compound	method	remark	dissociation energy at 0 K [eV]
the gas-phase dissociation MoOCl(OEt)⁺ → MoOCl⁺ + OEt	ωB97M-V//ωB97X-D3(BJ)	not checked against measurements; a structure keeps a stray imaginary mode	4.15